r2SCAN with half a core hole predicts that an O atom (neighbours Zn at 2.00 Å (which has 4 O), In at 2.12 Å (5 O), In at 2.17 Å (5 O), In at 2.42 Å (6 O); 2.68 Å from the defect) at an O vacancy (charge +2; the missing O was bonded to 2 In and 2 Zn; nearest metals Zn at 2.2 Å, Zn at 2.7 Å, In at 2.8 Å, In at 3.0 Å and Zn at 3.1 Å) in amorphous indium zinc oxide with an atomic In:Zn ratio of 1:2 (1 eV broadening, energy scale calibrated to ZnO's measured peak) (remark: not checked against measurements; a learned potential made the glass) has a peak absorption cross section at the oxygen K edge (1st peak out of 3) of 1.03 Mb, a σ_abs at O K-edge peak 2 of 3 of 0.79 Mb and an O K-edge XANES intensity at the top of peak 3 of 3 (as a cross section) of 0.84 Mb.

r2SCAN with half a core hole predicts that an O atom (neighbours Ga at 1.94 Å (which has 5 O), Zn at 2.04 Å (4 O), Zn at 2.13 Å (4 O), In at 2.16 Å (4 O); 2.65 Å from the defect) at an O vacancy (charge 0; the missing O was bonded to 3 In and 1 Zn; nearest metals In at 1.8 Å, In at 2.0 Å, Zn at 2.1 Å, In at 2.6 Å and Ga at 3.3 Å) in amorphous multicomponent oxide with In, Ga and Zn cations in a mole ratio of 2:1:1 (1 eV broadening, energy scale calibrated to ZnO's measured peak) (remark: not checked against measurements; a learned potential made the glass) has a peak absorption cross section at the oxygen K edge (1st peak out of 4) of 1.12 Mb, a σ_abs at O K-edge peak 2 of 4 of 0.92 Mb, an O K-edge XANES intensity at the top of peak 3 of 4 (as a cross section) of 0.51 Mb and an O K-edge absorption cross section at the 4th of 4 peaks of 0.69 Mb.

LAK with a full core hole on r2SCAN geometries gives an O atom (of a hydroxyl; neighbours Ga at 1.85 Å (which has 4 O), Zn at 2.20 Å (4 O), In at 2.22 Å (5 O); H at 1.015 Å; 1.01 Å from the defect) at interstitial H (charge +1; as a hydroxyl; nearest metals Ga at 2.5 Å, In at 2.7 Å, Zn at 2.7 Å, Zn at 2.7 Å and Zn at 2.9 Å) in amorphous multicomponent oxide with In, Ga and Zn cations in a mole ratio of 1:1:2 (1 eV broadening, energy scale calibrated to ZnO's measured peak) (remark: not checked against measurements; a learned potential made the glass) an absorption cross-section at the only O K-edge peak of 1.66 Mb.

LAK with a full core hole on r2SCAN geometries gives an O atom (neighbours Ga at 1.83 Å (which has 5 O), Ga at 1.92 Å (5 O), In at 2.27 Å (6 O), In at 2.50 Å (6 O)) in amorphous multicomponent oxide with In, Ga and Zn cations in a mole ratio of 1:2:1 (defect-free, quenched sample 7, 1 eV broadening, energy scale calibrated to ZnO's measured peak) (remark: not checked against measurements; a learned potential made the glass) a peak absorption cross section at the oxygen K edge (1st peak out of 4) of 1.17 Mb, a σ_abs at O K-edge peak 2 of 4 of 0.67 Mb, an O K-edge XANES intensity at the top of peak 3 of 4 (as a cross section) of 0.77 Mb and an O K-edge absorption cross section at the 4th of 4 peaks of 0.66 Mb.

r2SCAN with a full core hole predicts that an O atom (neighbours Ga at 1.87 Å (which has 4 O), Zn at 2.06 Å (4 O), Ga at 2.18 Å (5 O), In at 2.23 Å (5 O)) in a-InGaZnO₄ (cooling rate 270 K/ps) (defect-free, quenched sample 5, 1 eV broadening, energy scale calibrated to ZnO's measured peak) (remark: not checked against measurements; a learned potential made the glass) has a peak absorption cross section at the oxygen K edge (1st peak out of 2) of 1.28 Mb and a σ_abs at O K-edge peak 2 of 2 of 0.76 Mb.

LAK with a full core hole on r2SCAN geometries predicts that an O atom (neighbours Ga at 1.89 Å (which has 4 O), Ga at 1.90 Å (4 O), Zn at 2.07 Å (4 O)) in amorphous gallium zinc oxide with an atomic Ga:Zn ratio of 1:2 (defect-free, quenched sample 7, 1 eV broadening, energy scale calibrated to ZnO's measured peak) (remark: not checked against measurements; a learned potential made the glass) has a peak absorption cross section at the oxygen K edge (1st peak out of 4) of 1.11 Mb, a σ_abs at O K-edge peak 2 of 4 of 1.00 Mb, an O K-edge XANES intensity at the top of peak 3 of 4 (as a cross section) of 0.58 Mb and an O K-edge absorption cross section at the 4th of 4 peaks of 0.44 Mb.

LAK with a full core hole on r2SCAN geometries gives an O atom (neighbours In at 2.05 Å (which has 6 O), In at 2.08 Å (6 O), In at 2.15 Å (6 O)) in amorphous indium gallium oxide with an atomic In:Ga ratio of 2:1 (defect-free, quenched sample 6, 1 eV broadening, energy scale calibrated to ZnO's measured peak) (remark: not checked against measurements; a learned potential made the glass) a peak absorption cross section at the oxygen K edge (1st peak out of 3) of 0.98 Mb, a σ_abs at O K-edge peak 2 of 3 of 0.73 Mb and an O K-edge XANES intensity at the top of peak 3 of 3 (as a cross section) of 0.75 Mb.

r2SCAN with half a core hole predicts that an O atom (of a hydroxyl; neighbours Ga at 2.00 Å (which has 5 O), In at 2.19 Å (5 O), In at 2.40 Å (6 O); H at 0.986 Å; 0.99 Å from the defect) at interstitial H (charge +1; as a hydroxyl; nearest metals Ga at 2.5 Å, In at 2.6 Å, Ga at 2.6 Å, In at 2.7 Å and In at 2.9 Å) in amorphous indium gallium oxide with an atomic In:Ga ratio of 1:2 (1 eV broadening, energy scale calibrated to ZnO's measured peak) (remark: not checked against measurements; a learned potential made the glass) has a peak absorption cross section at the oxygen K edge (1st peak out of 2) of 0.63 Mb and a σ_abs at O K-edge peak 2 of 2 of 1.31 Mb.

r2SCAN with half a core hole predicts that an O atom (neighbours Zn at 1.84 Å (which has 4 O), Zn at 1.96 Å (4 O), Zn at 2.00 Å (5 O), In at 2.54 Å (5 O)) in amorphous In-Zn oxide (In:Zn = 1:5) (defect-free, quenched sample 2, 1 eV broadening, energy scale calibrated to ZnO's measured peak) (remark: not checked against measurements; a learned potential made the glass) has a peak absorption cross section at the oxygen K edge (1st peak out of 4) of 0.75 Mb, a σ_abs at O K-edge peak 2 of 4 of 1.24 Mb, an O K-edge XANES intensity at the top of peak 3 of 4 (as a cross section) of 0.60 Mb and an O K-edge absorption cross section at the 4th of 4 peaks of 0.46 Mb.

LAK with a full core hole on r2SCAN geometries predicts that an O atom (neighbours Ga at 1.85 Å (which has 4 O), In at 2.12 Å (5 O), In at 2.14 Å (7 O)) in amorphous indium gallium oxide with an atomic In:Ga ratio of 3:1 (defect-free, quenched sample 5, 1 eV broadening, energy scale calibrated to ZnO's measured peak) (remark: not checked against measurements; a learned potential made the glass) has a peak absorption cross section at the oxygen K edge (1st peak out of 3) of 1.06 Mb, a σ_abs at O K-edge peak 2 of 3 of 0.70 Mb and an O K-edge XANES intensity at the top of peak 3 of 3 (as a cross section) of 0.64 Mb.

r2SCAN with a full core hole predicts that an O atom (neighbours Ga at 1.84 Å (which has 4 O), Ga at 1.85 Å (4 O), Zn at 2.10 Å (4 O)) in amorphous Ga-Zn oxide (Ga:Zn = 5:1) (defect-free, quenched sample 2, 1 eV broadening, energy scale calibrated to ZnO's measured peak) (remark: not checked against measurements; a learned potential made the glass) has a peak absorption cross section at the oxygen K edge (1st peak out of 3) of 1.28 Mb, a σ_abs at O K-edge peak 2 of 3 of 0.90 Mb and an O K-edge XANES intensity at the top of peak 3 of 3 (as a cross section) of 0.40 Mb.

LAK with a full core hole on r2SCAN geometries gives the mean spectrum of 64 random O atoms in amorphous multicomponent oxide with In, Ga and Zn cations in a mole ratio of 1:4:1 (defect-free, 1 eV broadening, energy scale calibrated to ZnO's measured peak) (remark: not checked against measurements; a learned potential made the glass) an absorption cross-section at the only O K-edge peak of 1.00 Mb.

r2SCAN with a full core hole gives an O atom (neighbours Zn at 1.92 Å (which has 4 O), Zn at 2.04 Å (4 O), Ga at 2.08 Å (4 O), In at 2.12 Å (5 O); 2.49 Å from the defect) at an O vacancy (charge 0; the missing O was bonded to 2 Ga and 2 Zn; nearest metals Ga at 1.5 Å, Ga at 1.6 Å, Zn at 2.5 Å, Zn at 2.8 Å and Zn at 3.3 Å) in amorphous multicomponent oxide with In, Ga and Zn cations in a mole ratio of 1:1:4 (1 eV broadening, energy scale calibrated to ZnO's measured peak) (remark: not checked against measurements; a learned potential made the glass; includes a lasting rearrangement of the glass) a peak absorption cross section at the oxygen K edge (1st peak out of 3) of 0.98 Mb, a σ_abs at O K-edge peak 2 of 3 of 0.87 Mb and an O K-edge XANES intensity at the top of peak 3 of 3 (as a cross section) of 0.67 Mb.

LAK with a full core hole on r2SCAN geometries gives an O atom (neighbours Zn at 1.88 Å (which has 3 O), In at 2.18 Å (5 O), In at 2.29 Å (6 O), In at 2.36 Å (6 O); 2.85 Å from the defect) at an O vacancy (charge +2; the missing O was bonded to 2 In and 1 Zn; nearest metals In at 2.4 Å, Zn at 2.5 Å, In at 2.6 Å, In at 3.3 Å and In at 3.6 Å) in amorphous In-Ga-Zn oxide (In:Ga:Zn = 10:1:1) (1 eV broadening, energy scale calibrated to ZnO's measured peak) (remark: not checked against measurements; a learned potential made the glass; the structure isn't a minimum in HSE06; includes a lasting rearrangement of the glass) a peak absorption cross section at the oxygen K edge (1st peak out of 2) of 0.82 Mb and a σ_abs at O K-edge peak 2 of 2 of 0.85 Mb.

r2SCAN with half a core hole gives an O atom (neighbours Ga at 1.85 Å (which has 4 O), Ga at 1.88 Å (4 O), Zn at 1.97 Å (4 O)) in amorphous gallium zinc oxide with an atomic Ga:Zn ratio of 2:1 (defect-free, quenched sample 8, rearranged to a lower form, 1 eV broadening, energy scale calibrated to ZnO's measured peak) (remark: not checked against measurements; a learned potential made the glass) a peak absorption cross section at the oxygen K edge (1st peak out of 2) of 1.27 Mb and a σ_abs at O K-edge peak 2 of 2 of 0.48 Mb.

LAK with a full core hole on r2SCAN geometries gives an O atom (of a hydroxyl; neighbours Ga at 1.88 Å (which has 5 O), Zn at 1.96 Å (4 O); H at 1.002 Å; 1.0 Å from the defect) at interstitial H (charge +1; as a hydroxyl; nearest metals Zn at 2.3 Å, Ga at 2.3 Å, Zn at 2.8 Å, Ga at 2.9 Å and Ga at 3.0 Å) in amorphous multicomponent oxide with In, Ga and Zn cations in a mole ratio of 1:3:2 (1 eV broadening, energy scale calibrated to ZnO's measured peak) (remark: not checked against measurements; a learned potential made the glass; includes a lasting rearrangement of the glass) an absorption cross-section at the only O K-edge peak of 1.75 Mb.

LAK with a full core hole on r2SCAN geometries gives the mean spectrum of 8 random O atoms in amorphous gallium zinc oxide with an atomic Ga:Zn ratio of 1:1 (defect-free, quenched sample 7, 1 eV broadening, energy scale calibrated to ZnO's measured peak) (remark: not checked against measurements; a learned potential made the glass) an absorption cross-section at the only O K-edge peak of 1.08 Mb.

LAK with a full core hole on r2SCAN geometries predicts that an O atom (neighbours In at 2.17 Å (which has 5 O), In at 2.20 Å (5 O), In at 2.29 Å (5 O), In at 2.45 Å (5 O); 2.4 Å from the defect) at an O vacancy (charge +2; the missing O was bonded to 3 In; nearest metals In at 2.5 Å, In at 2.6 Å, In at 2.6 Å, In at 3.4 Å and In at 3.4 Å) in amorphous indium zinc oxide with an atomic In:Zn ratio of 5:1 (1 eV broadening, energy scale calibrated to ZnO's measured peak) (remark: not checked against measurements; a learned potential made the glass) has a peak absorption cross section at the oxygen K edge (1st peak out of 3) of 1.40 Mb, a σ_abs at O K-edge peak 2 of 3 of 0.62 Mb and an O K-edge XANES intensity at the top of peak 3 of 3 (as a cross section) of 0.36 Mb.

r2SCAN with half a core hole predicts that an O atom (neighbours Zn at 1.91 Å (which has 5 O), Zn at 1.92 Å (4 O), In at 2.24 Å (4 O); 3.1 Å from the defect) at an O vacancy (charge 0; the missing O was bonded to 3 In; nearest metals In at 1.3 Å, In at 1.7 Å, In at 3.4 Å, Zn at 3.5 Å and In at 3.5 Å) in amorphous indium zinc oxide with an atomic In:Zn ratio of 2:1 (1 eV broadening, energy scale calibrated to ZnO's measured peak) (remark: not checked against measurements; a learned potential made the glass; the structure isn't a minimum in HSE06; it may ionize in a larger cell; includes a lasting rearrangement of the glass) has a peak absorption cross section at the oxygen K edge (1st peak out of 2) of 0.98 Mb and a σ_abs at O K-edge peak 2 of 2 of 0.76 Mb.

r2SCAN with half a core hole gives an O atom (neighbours Ga at 1.86 Å (which has 4 O), Zn at 2.06 Å (5 O), In at 2.34 Å (6 O), In at 2.48 Å (5 O)) in amorphous multicomponent oxide with In, Ga and Zn cations in a mole ratio of 3:1:1 (defect-free, quenched sample 6, 1 eV broadening, energy scale calibrated to ZnO's measured peak) (remark: not checked against measurements; a learned potential made the glass) a peak absorption cross section at the oxygen K edge (1st peak out of 3) of 1.28 Mb, a σ_abs at O K-edge peak 2 of 3 of 0.97 Mb and an O K-edge XANES intensity at the top of peak 3 of 3 (as a cross section) of 0.47 Mb.

r2SCAN with a full core hole gives an O atom (neighbours Ga at 1.85 Å (which has 5 O), Ga at 2.02 Å (5 O), In at 2.19 Å (6 O), In at 2.31 Å (6 O)) in amorphous indium gallium oxide with an atomic In:Ga ratio of 1:1 (defect-free, quenched sample 8, 1 eV broadening, energy scale calibrated to ZnO's measured peak) (remark: not checked against measurements; a learned potential made the glass) an absorption cross-section at the only O K-edge peak of 1.16 Mb.

LAK with a full core hole on r2SCAN geometries predicts that an O atom (neighbours In at 2.06 Å (which has 5 O), In at 2.07 Å (5 O), In at 2.07 Å (6 O); 2.51 Å from the defect) at an O vacancy (charge 0; the missing O was bonded to 4 In; nearest metals In at 1.9 Å, In at 2.0 Å, In at 2.4 Å, In at 2.5 Å and In at 3.6 Å) in glassy In₂O₃ (1 eV broadening, energy scale calibrated to ZnO's measured peak) (remark: not checked against measurements; a learned potential made the glass; it may ionize in a larger cell) has a peak absorption cross section at the oxygen K edge (1st peak out of 4) of 0.82 Mb, a σ_abs at O K-edge peak 2 of 4 of 0.72 Mb, an O K-edge XANES intensity at the top of peak 3 of 4 (as a cross section) of 0.69 Mb and an O K-edge absorption cross section at the 4th of 4 peaks of 0.33 Mb.